Simulation summary

## rhombohedral CdMg2Se4Zn [R3m]
r2SCAN results
V/N: 26 Å^3/atom

## monoclinic HgMoO4 [C2/c], +2.4% uniaxial strain along [100], other dimensions held
WC results
energy relative to the unstrained structure: 5.514 meV per atom
uniaxial normal stress (compression negative): 5.442 GPa

## monoclinic AlAuCs2H6 [Cm]
PBEsol results
static relative permittivity: 8

## orthorhombic CaO3Si [Imma]
HSE06 results
calculated E_gap: 6.0 eV

## CaLaAg4 [Imm2]
HISS results
V/N: 25 Å^3/atom

## rhombohedral Ba2La4O7S [R3m], +4.5% biaxial strain in the (0001) plane, other dimensions held
PET-OMAD-S+D3(BJ) (machine-learned potential) results
minimum optical phonon frequency ω_min at the Γ point (imaginary modes negative): -37.04 cm⁻¹

## monoclinic HfSe2Te2Zr [Cm], +1.5% biaxial strain in the (100) plane
optB88-vdW results
mean density of states in a window of roughly ±0.2 eV centred on EF: 0.118 states/eV per atom

## trigonal C5MoSi4 [P3m1]
OFR2 results
V/N: 11 Å^3/atom

## tetragonal As4CdSi2Zn [I-4]
r2SCAN results
electron effective mass m*: 0.10 m_0

## cubic CMg2 [Fm-3m], +1.5% biaxial strain in the (110) plane
r2SCAN+D4 results
energy relative to the unstrained structure: 4.239 meV per atom
half-trace of the in-plane stress tensor (compression negative): 3.328 GPa

## triclinic BrCl5GaLuRb2 [P1]
PET-OMAD-S (machine-learned potential) results
remark: doubtful
bulk modulus: 22 GPa

## tetragonal Sc2SeSi [P4/mmm]
LDA results
heat of formation: -1.3 eV atom⁻¹